First-principles data

Q: What does r2SCAN give for Ba3O(O2)2 (I4/mmm)?
A: The volume is 18.1 Å³/atom.

Task: estimate the r2SCAN+rVV10 result for cadmium telluride (I4̄3d).
Answer: theoretical least direct gap 0.87 eV
In experiments on CdTe (zincblende, F-43m), the band gap is 1.43 eV (298 K).